crystal	system	functional	remark	vertical emission energy for radiative hole capture at charge state +1 [eV]	vertical absorption energy for exciting a valence band electron to the defect at charge +2 [eV]
monoclinic HfO2	iridium at the hafnium position, μ_tot(q = +2) = 3 μB, μ_tot(q = +1) = 2 μB, q = +1 in a metastable atomic configuration	HSE06	the spin is unsure; the host also self-traps holes; such energies were too low in their lab check	0.13	1.75